First-principles data

Within DLPNO-CCSD(T)/CBS//B3LYP-D4 plus ωB97M-V/SMD solvation, the reaction H3PO4 + Si(OH)3(CH2SiH3) → SiH3(CH3) + Si(OH)3(OP(O)(OH)2) in water (undissociated species, c = 1 mol/L, pure H2O as implicit solvent only) (remark: checked against only a few measurements) is found to have a ΔG at 25 °C of -90.3 kJ mol⁻¹.
Within DFT-HSE06, N on O's site in amorphous InGaZnO4 of low density (4.75 g/cm³) (at an O site originally bonded to Ga at 1.86 Å, Ga at 1.89 Å, In at 2.23 Å) (remark: a learned potential made the glass; not checked against measurements, and a related check on crystals missed; a single hole may be bound too weakly; one site in one model) is found to have an Ec − ε(0/-) of 1.26 eV and an acceptor ionization energy (0/-) of 1.45 eV.
Within r2SCAN+rVV10, wz-GaN:Li,Nb with 8.33% Li and 8.33% Nb as percentages of all cation sites (zero stress, one Ga40Li4Nb4N48 SQS supercell, best unconstrained minimum-energy path found for switching 48 f.u.) (remark: not checked against measurements) is found to have an energy barrier to polarisation reversal, ΔEb of 87.7 meV per formula unit.
An O atom (bonded to 1 In, 1 Ga and 1 Zn; 2.74 Å from the defect) at an O vacancy holding one H (charge +1; as H on metal; the missing O was bonded to 1 In and 2 Ga; nearest metals In at 1.9 Å, Ga at 2.4 Å, Ga at 2.7 Å, Zn at 3.2 Å and Zn at 3.3 Å) in amorphous indium gallium zinc oxide with an atomic ratio of In:Ga:Zn = 2:1:1 was studied in DFT-r2SCAN (remark: such values missed their lab check; a learned potential made the glass), where its C_Q(¹⁷O) equals 5.51 MHz and its η (EFG) equals 0.36.
an intermediate of the gas-phase oxidative addition RhCp + H2 → RhH2Cp (triplet, both the breaking and the forming bonds present) was studied in PBE0-D3(BJ)//ωB97X-D3(BJ) (remark: not checked against measurements), where its enthalpy relative to the separated reactants at 298 K equals -80.3 kJ mol⁻¹.
Within r2SCAN+rVV10, monoclinic (P21/c) ZrO2 with uncompensated vacancies on 4.69% of the O sites (stress-free, Zr32O61 cell) (remark: not checked against measurements) is found to have a shortest axis of the pseudocubic unit cell of 5.119 angstrom, a second-longest pseudocubic lattice parameter of 5.237 angstrom and a pseudocubic long-axis length of 5.261 angstrom.
Within DFT-PBEsol, zinc and silicon co-doped AlN, hexagonal BN-like polymorph with planarity enforced, 8.33% and 8.33% of cation sites respectively (film constrained in plane to the (0001) net of the wurtzite phase, equibiaxial strain -1%, alloy modeled by one Al40Zn4Si4N48 SQS) (remark: not checked against measurements) is found to have an energy relative to the wz film of 490.3 meV per formula unit.
Within LAK on r2SCAN geometries, an O atom (neighbours Ga at 1.86 Å (which has 4 O), In at 2.04 Å (5 O), In at 2.13 Å (6 O); 3.12 Å from the defect) at an O vacancy holding one H (charge -1; as H on metal; the missing O was bonded to 2 In and 1 Ga; nearest metals In at 1.8 Å, In at 2.2 Å, Ga at 2.9 Å, Ga at 3.2 Å and Ga at 3.2 Å) in amorphous ternary oxide containing indium and gallium in a mole ratio of 2 to 1 (remark: such values missed their lab check; a learned potential made the glass; it may ionize in a larger cell; metals trap two of the electrons, and in HSE06 such forms are almost never as stable as charge +1) is found to have a C_Q(¹⁷O) of 4.96 MHz and a η (EFG) of 0.81.
*Al(CH3)2BrCl → *Al(CH3)2Br + *Cl on Al3Ti(110) (Al-terminated) was studied in harmonic transition-state theory on r2SCAN+rVV10//rev-vdW-DF2 (remark: the same calculation in rev-vdW-DF2 missed its lab check on barriers; an adsorbate has partly split; the path may rise further; only an estimate, as no saddle converged; further bonds break past the saddle), where its log10 of the reverse rate constant in s⁻¹ at 300 °C, per site at unit coverages equals 7.7.
Within r2SCAN + Landauer transport, RuAl (CsCl structure) Σ3 (112)[1-10] STGB containing Sn substituted for Al (solute coverage 4.59 atoms/nm²) (remark: this method missed its lab check on pure metals' clean boundaries; the functionals differ widely on the added resistance; may not be converged) is found to have an excess specific resistance relative to the clean boundary of 0.018 fΩ m², an area-normalized resistance of 0.673 fΩ m², a mean electron reflection probability of 47.9 % and a conductance per area from the Landauer formula of 0.7122 ×10¹⁵ S/m².
the gas-phase reaction e + TiCl2Br → TiClBr + Cl⁺ + 2e was studied in r2SCAN-D4//ωB97X-D3(BJ) (remark: not checked against measurements), where its minimum energy thermochemically required for the reaction at 0 K equals 17.70 eV.
Within DFT-PBEsol, iridium (Ir) (Fm-3m, No. 225) ((111)[-1-12] shear loading, all other σij = 0) (remark: not checked against measurements; in r2SCAN an instability sets in before the peak) is found to have a critical engineering shear strain at the stress peak of 19.3 %.
hcp Ru(0001) roughened by a compact island of about half a monolayer of its own atoms (lateral cell area of 101 Å²) was studied in DFT-r2SCAN (remark: not checked against measurements), where its share of surface-reflected electrons that conserve k∥ equals 0.31 and its probability of electron reflection into another band equals 0.53.
polar orthorhombic (Pca21) Hf0.5Zr0.5O2 with Al on 6.25% of the cation sites and compensating vacancies on 1.56% of the O sites (film orientation (111), biaxial strain +2%, one Hf15Zr15Al2O63 SQS, switching path: uniform, via tetragonal) was studied in DFT-r2SCAN (remark: the same calculation in r2SCAN+rVV10 missed its lab check; the tetragonal structure is distorted; real films switch at far lower fields), where its intrinsic coercive field for forward switching, from the steepest slope of the energy path equals 8.4 MV/cm and its backward intrinsic coercive field (maximum-slope estimate from the switching path) equals 7.0 MV/cm.
A vacancy of Hf in HfSiO4 (I41/amd) (net spin 2 μB at charge +2 and 1 μB at charge +1, in a metastable form at charge +1) was studied in r2SCAN + one-dimensional multiphonon theory with HSE06 coupling (remark: one charge would lose its carrier to a band; from an extrapolated curve; such values missed their lab check badly, and real capture can be far faster), where its hole capture cross-section σp at 300 K via direct multiphonon emission, defect charge q = +1 before capture equals 8.5e-22 cm².
Chemical (antisite) disorder in YAl2 (Fd-3m, No. 227) (direction-averaged, atomic motion neglected, long-range order 0.76, ordered limit 1, random limit 0) was studied in PBEsol + Kubo-Greenwood (remark: not checked against measurements), where its ρ0 equals 144 micro-ohm cm.
NH(ads) on Mo(111) (in-plane cell area 1.2 nm²) was studied in rev-vdW-DF2 (remark: the surface itself rearranges), where its work function Φ at 17.5 nm⁻² equals 3.79 eV, its average net Bader charge on each adsorbate at 17.5 nm^-2 equals -0.83 e, its work function Φ at 19.1 nm⁻² equals 3.33 eV and its average net Bader charge on each adsorbate at 19.1 nm^-2 equals -0.82 e.
Within B2GP-PLYP-D3(BJ)//ωB97X-D3(BJ), the gas-phase dissociative electron attachment e⁻ + GeMe2(iPr) → GeMe2 + iPr⁻ (remark: not checked against measurements; a structure keeps a stray imaginary mode) is found to have a minimum energy thermochemically required for the reaction at 0 K of 2.15 eV.
Within ωB97M-V//ωB97X-D3(BJ), gaseous WF2 (name: tungsten difluoride) (remark: the singlet is spin-contaminated, so the true gap is probably about twice this; a ground state's spin is unsure) is found to have a singlet–triplet electronic energy gap (ES − ET) of 0.35 eV.
Within r2SCAN + defect scattering theory, off-center O_Si in dihafnium silicide (Hf2Si) (I4/mcm, No. 140) (remark: not checked against measurements) is found to have a Δρ0,avg/c in the dilute limit of 50.4 μΩ cm per at.%, a Δρ0,a/c in the dilute limit of 59.4 μΩ cm per at.% and a specific residual resistivity along the c axis (dilute limit) of 32.5 μΩ cm per at.%.
The band of the scissor of SbH2 bonded to Si (one mode per cell) at the reacting site after the step SbH3(g) → SbH2* + H* (at the two atoms of one dimer (bare Si and bare Si)) on pristine Si(001)(2×1) (in-plane cell area of 2.4 nm²) was studied in rev-vdW-DF2 (remark: the product may have lower forms), where its harmonic vibrational wavenumber ν̃ equals 780 cm⁻¹.
Within HSE06 on r2SCAN geometries, a Zn atom (bonded to 4 O; 3.67 Å from the defect) at an O vacancy (charge +2; the missing O was bonded to 2 In and 2 Zn; nearest metals In at 2.0 Å, In at 2.2 Å, Zn at 2.7 Å, Zn at 3.2 Å and Zn at 3.7 Å) in amorphous In-Ga-Zn oxide (In:Ga:Zn = 1:3:2) (remark: such values missed their lab check; a learned potential made the glass) is found to have a ⁶⁷Zn NQCC (C_Q) of 32.7 MHz.
An In atom (bonded to 5 O; 3.13 Å from the defect) at interstitial H (charge +1; as a hydroxyl; nearest metals Zn at 2.4 Å, Zn at 2.4 Å, Zn at 2.6 Å, Zn at 2.7 Å and Zn at 2.7 Å) in amorphous ternary oxide containing indium and zinc in a mole ratio of 1 to 5 was studied in DFT-r2SCAN (remark: such values missed their lab check, which had only other elements; a learned potential made the glass), where its quadrupole coupling constant C_Q of ¹¹⁵In equals 170 MHz and its η (EFG) equals 0.28.
the transition state of the gas-phase ligand exchange Rh(C2H4)2Cp + Al(CH3)3 → Rh(C2H4)2(CH3) + Al(CH3)2Cp (2-step reaction in the singlet state, step 1) was studied in ωB97X-D3(BJ), where its r(Al–C) for the bond made in the reaction equals 2.39 angstrom and its Al–C Mayer BO (bond made in the reaction) equals 0.40.
Within HSE06 on r2SCAN geometries, a Zn atom (with a share of the trapped electrons; neighbours O at 1.93, 2.00 and 2.08 Å; nearest metal In at 2.52 Å; 1.8 Å from the defect) at an O vacancy holding one H (charge -1; as H on metal; the missing O was bonded to 1 In, 1 Ga and 1 Zn; nearest metals Zn at 1.8 Å, In at 1.8 Å, In at 2.8 Å, In at 2.9 Å and Ga at 3.1 Å) in amorphous indium gallium zinc oxide with an atomic ratio of In:Ga:Zn = 4:2:3 (remark: such values missed their lab check; a learned potential made the glass; metals trap two of the electrons, and in HSE06 such forms are almost never as stable as charge +1) is found to have a ⁶⁷Zn NQCC (C_Q) of 16.6 MHz and a η (EFG) of 0.52.
An O atom (neighbours Ga at 1.83 Å (which has 4 O), Ga at 1.87 Å (4 O), Ga at 1.90 Å (4 O); 2.7 Å from the defect) at interstitial H (charge 0; as a hydroxyl; nearest metals Ga at 2.1 Å, Ga at 2.5 Å, Ga at 2.6 Å, Ga at 3.0 Å and Ga at 3.0 Å) in a-Ga2O3 was studied in LAK on r2SCAN geometries (remark: a learned potential made the glass; it may ionize in a larger cell; this form is never the stable one in HSE06), where its integrated s spin density within the atom's PAW sphere equals 0.011 electrons and its p contribution to the atom's net spin in its projector augmented-wave (PAW) sphere equals 0.049 electrons.
absorbed moisture (a single H2O, molecular or as two -OH groups) in amorphous indium-gallium-zinc oxide with a metal atom ratio of 1:3:6 (at a site beside a void where it rests at charge 0 as two hydroxyls, with O bonded to Ga at 1.94 Å, Zn at 1.97 Å, Zn at 2.25 Å, and O bonded to Zn at 1.95 Å, Zn at 1.97 Å, Fermi level at the conduction band minimum, against water vapour) was studied in DFT-HSE06 (remark: a learned potential made the glass; not checked against measurements, and a related check on crystals missed; without dispersion; one site in one model), where its E_form, charge state 0 equals -0.60 eV.
the gas-phase reaction S(OEt)2 → S(OH)(OEt) + C2H4 was studied in transition-state theory on CCSD(T)//ωB97M-V (remark: not checked against measurements), where its common logarithm of the unimolecular rate coefficient in the high-pressure limit (s⁻¹), 200 °C equals -13.1, its common logarithm of the unimolecular rate coefficient in the high-pressure limit (s⁻¹), 300 °C equals -8.4 and its common logarithm of the unimolecular rate coefficient in the high-pressure limit (s⁻¹), 400 °C equals -5.0.
Cl loss from MoCl5* to give MoCl4* and Cl* on the Si-terminated (112) facet of tetragonal-phase MoSi2 already carrying 19.4 Mo adatoms per nm² (in-plane cell area 1.24 nm²) was studied in optB88-vdW//rev-vdW-DF2 (remark: the same calculation in rev-vdW-DF2 missed its lab check on clean surfaces' barriers; the saddle has no imaginary mode on a rigid slab; further bonds break past the saddle), where its TS energy vs. gas-phase reactant equals -8.04 eV.
the reaction SiH3N(CH3)2* → N(CH3)2* + SiH3* on Si-terminated tetragonal WSi2(112) was studied in RPBE//rev-vdW-DF2 (remark: not checked against measurements), where its reaction energy at infinite separation of the adsorbed species equals -0.98 eV.
The extrinsic (extra-plane) stacking fault on (111) in indium(III) arsenide (InAs) (F-43m, No. 216) (periodic images 56 Å apart) was studied in TASK on r2SCAN geometries (remark: not checked against measurements; a shift away from the gap comes only from the repetition), where its calculated bandgap narrowing equals -0.005 eV, its VBM shift relative to the perfect crystal equals 0.007 eV and its CBM shift relative to the perfect crystal equals 0.012 eV.
The reaction Mo(cht)(CO)3 → Mo(cht)(CO)2* + CO (Mo(cht)(CO)3 = tricarbonyl(cycloheptatriene)molybdenum) on amorphous TiO2 with 4.1×10¹⁴ OH/cm² (in-plane cell area 1.46 nm², pressure of the gas 10 Pa) was studied in transition-state theory on r2SCAN+rVV10 (remark: this method missed its lab check on sticking probabilities; one patch of a glass that a learned potential made; with estimated vibrations), where its log10 of the site-normalized net reaction rate in s⁻¹ at 150 °C, with competing channels neglected equals -8.5, its log10 of the site-normalized net reaction rate in s⁻¹ at 250 °C, with competing channels neglected equals -7.2, its log10 of the site-normalized net reaction rate in s⁻¹ at 350 °C, with competing channels neglected equals -6.3 and its log10 of the site-normalized net reaction rate in s⁻¹ at 450 °C, with competing channels neglected equals -5.7.